Computed values

Calculations on MgZnO2 [Pmn21] (-0.8% biaxial strain in the (001) plane) with r2SCAN+D4 yield a volume of 12.2 Å³ per atom.
With hybrid DFT (HSE06), we obtain for SnRu₆Zr₃Ge₂ [Immm, no. 71] a volume of 15.5 Å³ per atom.
With DFT (LDA), we obtain for SnCu₄Ag [F4̄3m, no. 216] a volume of 13.6 Å³ per atom.
With AM05, we obtain for Al₅NbTaTi [P4/mmm, no. 123] a volume of 16.0 Å³ per atom.